Computed values

- ordered KI0.25Cl0.75 in Pm-3m: PET-OMAD-S (machine-learned potential) shear modulus (Hill average) 8.46 GPa, Young's modulus (Hill average) 21.63 GPa, highest zone-centre vibration of the computed cell 176.2 cm⁻¹, energy of mixing from KCl and KI in the Fm-3m structure 41.49 meV/atom, Poisson's ratio (Hill average) 0.279, longitudinal speed of sound in a polycrystal 3.417 km/s
- AuCuSeS3 (001) surface in P21/m, thickness t = 7.6 Å: DFT (PBEsol) electron affinity 4.45 eV
- YRuGa3 in Pm-3m, indium atom occupying a gallium lattice site (10-fold site), 1 out of 18: AM05 density of states within about 0.4 eV of the Fermi level 0.430 states/eV per atom
- Sr4Bi2S in I4/mmm: DFT (PBEsol) formation energy -1.23 eV/atom
- ordered SrScAgTe0.5Se2.5 in Cm: DFT (PBEsol) onset of strong absorption (10 per μm) 1.830 eV, reflectance at 589 nm 37.02 %, refractive index at 589 nm 3.859, extinction coefficient at 589 nm 0.948, refractive index at 193 nm 1.880, extinction coefficient at 193 nm 1.956
- ScPtNiGa (10-10) surface in P63mc, thickness t = 14.4 Å: hybrid DFT (HSE06) work function 3.89 eV
- MnSn (10-10) surface in P6/mmm, thickness t = 12.3 Å: PBEsol+DMFT largest lasting moment of a d shell in the paramagnet 3.311 μB, largest instantaneous moment of a d shell 3.497 μB
- ilmenite-type calcium tin oxide (11-20) surface, thickness t = 5.5 Å: hybrid DFT (HSE06) calculated smallest direct gap 3.974 eV